Simulation summary

We ran r2SCAN+rVV10 on cubic ZnS(110) deposited on GdGaO3(001), lattice match 2 and found that its work of separation is 1.37 J/m², its shortest distance across is 1.98 Å and its interface dipole is 0.962 eV.